{"formula": "rhombohedral NaLuPo2", "sg": "R-3m, no. 166", "xc": "r2SCAN+rVV10 shifted to the HSE06 gap", "calculated absorption edge offset above Eg [eV]": 0.59, "direct-transition absorption onset at α = 10 × 10⁴ cm⁻¹ [eV]": 2.44, "direct-transition absorption coefficient α(589 nm) [per μm]": 0.00, "photovoltaic efficiency limit of a 0.5 μm film from direct optical transitions [%]": 12.6}
{"formula": "monoclinic Sn2S3", "sg": "P21/m, no. 11", "xc": "r2SCAN+rVV10", "number of electrons in occupied 5s states per Sn atom": 1.5, "occupied Sn 5s band center relative to the valence band maximum [eV]": -6.58, "number of electrons in occupied 5p states per Sn atom": 1.8, "number of electrons in occupied 3p states per S atom": 4.6, "occupied S 3p band center relative to the valence band maximum [eV]": -3.01}
{"formula": "orthorhombic NpI2Cl3", "sg": "Imm2, no. 44", "case": "237Np Mössbauer parameters", "xc": "r2SCAN+rVV10", "δ(Np) relative to NpAl2 [mm/s]": -15}
{"formula": "tetragonal Cs2SrPu2O7", "sg": "I4/mmm, no. 139", "xc": "r²SCAN", "calculated lowest direct bandgap [eV]": 1.03}
{"formula": "monoclinic InAl2P3", "sg": "Cc, no. 9", "xc": "r2SCAN+SOC", "r2SCAN Eg w/ SOC [eV]": 1.94}
{"formula": "tetragonal Ba2Au4Ga3Ge", "sg": "P-4m2, no. 115", "xc": "r²SCAN", "density of states at the Fermi level [per eV per atom]": 0.55}
{"formula": "rhombohedral Cs6OCl4", "sg": "R-3c, no. 167", "xc": "r2SCAN+rVV10", "me* in the ab plane [m0]": 0.43, "me*[001] [m0]": 0.44}
{"formula": "TaMoCo6", "sg": "P-6m2", "xc": "r²SCAN", "incompressibility [GPa]": 220}
{"formula": "Y2Rh5Ge2Bi", "sg": "P4/mbm", "xc": "r²SCAN", "mean interband ε″ (800–2500 nm)": 29}
{"formula": "tetragonal Ca6ZnGa", "sg": "I4/mmm, no. 139", "xc": "r²SCAN", "ε′(633 nm)": -9.7, "imaginary relative permittivity (2nk) at 633 nm": 5.5}
{"formula": "hexagonal FePt2", "sg": "P-62m, no. 189", "xc": "r²SCAN", "wavelength at the reflectance minimum [nm]": 500, "reflectance at the dip minimum [%]": 53}
{"formula": "monoclinic La6Sb3AsS2", "sg": "C2/m, no. 12", "xc": "r2SCAN+rVV10", "ΔHf [eV/atom]": -1.86}